## amorphous In-Ga-Zn oxide (In:Ga:Zn = 5:1:6), O atom (of a hydroxyl; neighbours Zn at 2.10 Å (which has 4 O), In at 2.28 Å (5 O), In at 2.36 Å (6 O); H at 0.998 Å; 1.0 Å from the defect) at interstitial H (charge +1; as a hydroxyl; nearest metals Zn at 2.5 Å, In at 2.6 Å, In at 2.7 Å, In at 3.1 Å and Ga at 3.2 Å)
HSE06 on r2SCAN geometries results
remark: such values missed their lab check; a learned potential made the glass
¹⁷O quadrupole coupling constant (C_Q): -4.04 MHz
asymmetry parameter η of the electric field gradient tensor: 0.57

## β-Si$_{3}$N$_{4}$ [No. 176], O–O complex (O$_{\mathrm{N}}$–O$_{\mathrm{i}}$), defect charge -1, at the N position coordinated by 3 silicon atoms at 1.73 Å
DFT (r2SCAN) results
remark: such values missed their lab check
initial-state shift in N 1s core-electron binding energy (ΔCEBE) from its perfect-crystal value, for a single atom 5.0 Å from the defect center: -0.42 eV
initial-state shift in N 1s core-electron binding energy (ΔCEBE) from its perfect-crystal value, for a single atom 5.5 Å from the defect center: -0.90 eV

## dissociative (e,2e) reaction of gas-phase IBr yielding I⁺ and atomic Br
ωB97M-V//ωB97X-D3(BJ) results
remark: not checked against measurements
0 K thermochemical threshold energy: 11.93 eV

## a single Ru adatom on one layer of pseudomorphic W on Ru(0001)
transition-state theory on RPBE with r2SCAN+rVV10's prefactor results
remark: not checked against measurements; the added element's arrangement is assumed
hopping rate per path in the easiest direction at 25 °C: 1e+06 s⁻¹
hopping rate per path in the easiest direction at 100 °C: 2.1e+07 s⁻¹
hopping rate per path in the easiest direction at 250 °C: 6.3e+08 s⁻¹
hopping rate per path in the easiest direction at 400 °C: 4.2e+09 s⁻¹

## W(110) (clean surface), trimethylaluminium adsorbed on a full inhibitor layer of acetic acid (bound by AcOH → C2H3O2* + ½ H2; 7.4 per nm²), less one molecule per cell,, 10 Pa gas pressure, 1.48 nm² cell
transition-state theory on rev-vdW-DF2//r2SCAN+rVV10 results
remark: not checked against measurements; a better pose may have been missed; the inhibitors move aside, over an unknown barrier; with estimated vibrations
log₁₀ of the equilibrium fractional surface coverage of the undissociated molecule at 250 °C, reactions excluded: -14.7

## OsAl [No. 221], migration of the F interstitial, F$_{2}$ atmosphere at 1 bar, treated as a dilute solid solution with no compound precipitation
RPBE + harmonic transition-state theory on rescaled r2SCAN geometries and vibrations results
remark: not checked against measurements
log₁₀ of the permeability Φ (atoms m⁻¹ s⁻¹) at 100 °C: -9.1
log₁₀ of the permeability Φ (atoms m⁻¹ s⁻¹) at 400 °C: 3.1
log₁₀ of the permeability Φ (atoms m⁻¹ s⁻¹) at 800 °C: 8.8

## NiAs-type IrSn
RPBE + Boltzmann transport results
remark: the same calculation in r2SCAN missed its lab check
electrical resistivity due to phonon scattering at 295 K, current along a: 8.59 μΩ·cm
phonon-limited electrical resistivity along c at 295 K: 18.6 μΩ·cm
directionally averaged electron-phonon resistivity at 295 K: 10.5 μΩ·cm

## Mg-substituted rutile TiO$_{2}$ (8-f.u. supercell, 1 Mg_Ti, 1 oxygen vacancy), most stable structure found, monoclinic Cm, (110) film epitaxially constrained to IrO$_{2}$
r2SCAN+rVV10 results
remark: not checked against measurements; for one orientation of the dopants
effective number of nearest neighbors around Ti: 5.1
maximum Ti displacement from the ideal position: 0.41 angstrom
maximum O displacement from the ideal position: 0.22 angstrom

## CaF$_{2}$ [No. 225], C1 (fluorite) structure, fully relaxed tensile deformation in the [100] direction
DFT (r2SCAN) results
remark: past the first instability in r2SCAN
E$_{strain}$ at tensile strain ε = 12.5%: 88.6 meV atom⁻¹
E$_{strain}$ at tensile strain ε = 15%: 125.5 meV atom⁻¹
E$_{strain}$ at tensile strain ε = 17.5%: 168.0 meV atom⁻¹
E$_{strain}$ at tensile strain ε = 20%: 215.9 meV atom⁻¹
E$_{strain}$ at tensile strain ε = 22.5%: 268.9 meV atom⁻¹
E$_{strain}$ at tensile strain ε = 25%: 326.6 meV atom⁻¹

## a-InGaZnO (In:Ga:Zn = 3:1:1), O atom (bonded to 1 In, 1 Ga and 1 Zn; to 1 In and 2 Ga without the defect; 3.77 Å from the defect) at interstitial H (charge -1; as a hydroxyl; nearest metals Zn at 2.5 Å, Ga at 2.5 Å, Zn at 2.5 Å, In at 2.6 Å and In at 2.8 Å)
DFT (r2SCAN) results
remark: not checked against measurements; a learned potential made the glass; it may ionize in a larger cell; metals trap two of the electrons, and in HSE06 such forms are almost never as stable as charge +1; includes a lasting rearrangement of the glass; without the cell's charged background, about 0.2 eV higher per unit of positive charge; with the core hole its sign may differ
O 1s binding energy shift in the initial-state approximation, relative to the O mean in the pristine film: -0.48 eV
initial-state contribution to the O 1s binding energy shift, referenced to the same atom with no defect present: -0.69 eV

## (101)-oriented alpha-cristobalite SiO$_{2}$ with 4.9 Q3 Si-OH surface sites per nm², band of the Si-O stretch of OH bonded to Si (mixed with the motion of the slab's own bonds; the lower in wavenumber of 2 such; one mode per cell) at the reacting site after the step O-H* + SiMe2(NMe2)2 → O-SiMe(NMe2)2* + CH4, cell area 1.6 nm²
r2SCAN+rVV10 results
remark: not checked against measurements; the product may have lower forms
out-of-plane IR intensity per cell: 46 km/mol

## bare C54-TiSi2(001) versus amorphous HfO2 with 6.7 OH per nm², initial uptake of MoO2Cl2 after the inhibitor (dimethylamino)trimethylsilane (100 Pa; a layer with a one-molecule gap in each cell wherever it stays), precursor at 10 Pa
transition-state theory on rev-vdW-DF2//r2SCAN+rVV10 (no better than guessing on published processes) results
remark: this method missed its lab check on sticking probabilities; first steps on ideal surfaces, not a film's selectivity; one patch of a glass that a learned potential made; the slab has a lower form; this approach missed its lab check on selectivity
log10 of the uptake rate ratio, TiSi$_{2}$(001) versus HfO$_{2}$, 250 °C: 0.6